Calculated properties

CsRbLa2O4 (P-6m2) by GGA-PBEsol (remark: without LO-TO splitting) → highest-frequency Γ mode without LO–TO splitting 425 cm⁻¹